DFT results

r²SCAN+rVV10 gives the reaction Mo(NMe2)4 → C8H23MoN4* + H* (by C-H scission; Mo(NMe2)4 = tetrakis(dimethylamido)molybdenum) at a full inhibitor layer of aniline (bound by aniline → C6H6N* + ½ H2; 2.7 per nm²), less one molecule per cell, on clean tungsten (110) surface (surface cell area 1.48 nm²) (remark: an unconfirmed saddle) a Bader partial charge on the reacting W atom in the transition-state structure of 0.21 e, a Bader partial charge on the reacting C atom in the transition-state structure of 0.17 e and a Bader partial charge on the reacting H atom in the transition-state structure of -0.18 e.